With HISS+SOC, we obtain for CsKCdO2 in C2/m a theoretical bandgap of 2.7 eV.